Ge2SiN4 [I-42d, no. 122]; PBEsol; lattice parameter a 6.733 Å; unit cell dimension c 6.613 Å
SnCeBa2O6 [P4/mmm, no. 123]; PBEsol; lattice parameter a 6.026 Å; unit cell dimension c 4.304 Å; density ρ 6.687 g cm⁻³; mean distance to the closest neighbouring atom 2.273 Å; avg. distance from Ba to its 12 NNs 3.024 Å
ZnTiIr2 [Fm-3m], W substituting for Ti, 12.5% W; PBE; lattice parameter a 6.140 Å; average distance from the impurity site to the 8 nearest atoms 2.648 Å; ΔV/V (per-atom volumes) 0.674 %
Hg2CdTe3 [P3m1, no. 156], Bi at the Te position (BiTe) (next to 1 Cd and 3 Hg), 1 in 12; r²SCAN; lattice parameter a 4.635 Å; unit cell dimension c 11.48 Å; average distance from the impurity site to the 4 nearest atoms 2.846 Å; ΔV/V (per-atom volumes) 0.299 %